Calculated properties

CuZn2P2O8 [P-1], (001) surface, 18.4 Å film
functional: PBEsol+DMFT
largest lasting moment of a d shell in the paramagnet: 0.870 μB
largest instantaneous moment of a d shell: 0.942 μB

BeCdSe₂ [Pna2₁, #33], (100) surface, 13.5-Å-thick slab
functional: GGA-PBEsol
electron affinity: 3.9 eV

Ca₂Pd₆Si [R3̄m, #166], (0001) surface, 15.1-Å-thick slab
functional: GGA-PBEsol
work function: 4.6 eV

A15 Nb3Sn [Pm-3n], Ni substituting for Sn, 1 in 8
functional: r²SCAN
substitution energy: 1.3 eV

ZrIBr₂ [Amm2, #38], Va(Br)⁰ center (site 1 of 3), 32-atom cell, μi = μi(pure element)
functional: r2SCAN+rVV10
formation energy: 4.2 eV

Ge₆SSe₄Te [P1, #1], Cuᵢ⁰ center, 24-atom cell, μi = μi(pure element)
functional: vdW-DF2
remark: doubtful: it includes the strain energy of another functional's geometry
formation energy: 2.8 eV

ZrNb3C2N2 [P4/mmm]
functional: SG4
density of states within about 0.2 eV of the Fermi level: 0.407 states/eV per atom

Zr₂S₃ [P3̄1c, #163], Ta(Zr) center (site 2 of 3), substitution level 1/16
functional: r²SCAN
substitution energy: 2.1 eV

4Hb-tantalum disulfide [P6₃/mmc, #194], Rh(Ta) center (site 1 of 2), substitution level 1/12
functional: rVV10
density of states within about 0.4 eV of the Fermi level: 0.513 states/eV per atom

Rb2WClBr5 [I4mm]
functional: PET-MAD-S 1.6 (machine-learned potential)
shear modulus (Hill average): 7.05 GPa
Young's modulus (Hill average): 18.10 GPa
elastic constant C11: 25.50 GPa
elastic constant C12: 4.15 GPa
elastic constant C13: 11.75 GPa
elastic constant C33: 19.35 GPa

BaI₂O₆ [C2/c, #15]
functional: HSE
computed band gap: 5.1 eV

Mg₃Y₃RhAgCu [P3, #143], Nᵢ⁰ center, 27-atom cell, μi = μi(pure element)
functional: GGA-PBEsol
formation energy: -1.9 eV

Nb₄Pt [C2/m, #12]
functional: SevenNet-0 (machine-learned potential)
shear modulus (Hill average): 21.73 GPa
Young's modulus (Hill average): 62.57 GPa
Poisson's ratio (Hill average): 0.440
longitudinal speed of sound in a polycrystal: 4.340 km/s
transverse speed of sound in a polycrystal: 1.424 km/s
elastic Debye temperature: 185.6 K

MgCdSn₂As₄ [I4̄, #82], Zn(Cd) center, substitution level 1/8
functional: r²SCAN
computed widest gap near the Fermi level: 0.515 eV
computed gap between filled and empty levels: 0.515 eV

TiMnCu₄Ga₂ [P4/mmm, #123], Ag(Ti) center, substitution level 1/4
functional: r2SCAN+rVV10
substitution energy: 1.5 eV

Pt₄Cu₃Al₃ [P1, #1], Va(Pt)⁰ center (next to 3 Al, 5 Cu and 3 Pt), 30-atom cell, μi = μi(pure element)
functional: SOGGA11
remark: doubtful: it includes the strain energy of another functional's geometry
formation energy: 1.8 eV

FeCuO [P4/nmm, #129], (110) surface, 8.0-Å-thick slab
functional: optPBE-vdW
remark: not the ground state; doubtful: it includes the strain energy of another functional's geometry
surface energy: 0.8 J/m²

K2CdAsH [P21/m], In substituting for Cd, 1 in 8
functional: HSE
remark: doubtful: the cells may be in different spin or electronic states, so their differences needn't come from the stated change
computed widest gap near the Fermi level: 1.523 eV

BaLaTe₂ [R3̄m, #166], P(Te) center, substitution level 1/14
functional: HSE
density of states within about 0.4 eV of the Fermi level: 0.373 states/eV per atom

Ag₂GeTe₃ [Cmc2₁, #36], (110) surface, 6.6-Å-thick slab
functional: HISS
ionization potential: 5.9 eV

TaNbW₂ [F4̄3m, #216], Zr(Nb) center, substitution level 1/8
functional: GGA-PBEsol
substitution energy: 0.6 eV

TaWO₄, (100) thin film, thickness ≈ 8 Å, indexed as {001} in the underlying tetragonal cell
functional: r²SCAN
density of states within about 0.2 eV of the Fermi level: 0.311 states/eV per atom

Y₃PSe₂ [P3̄m1, #164]
functional: HSE
density of states within about 0.2 eV of the Fermi level: 0.332 states/eV per atom

cotunnite hafnium oxide, Co(Hf) center, x_Co = 25%
functional: HSE
remark: doubtful: the cells may be in different spin or electronic states, so their differences needn't come from the stated change
computed widest gap near the Fermi level: 1.262 eV
computed gap between filled and empty levels: 1.181 eV
measured: undoped HfO2 (phase not stated): band gap 5.8 eV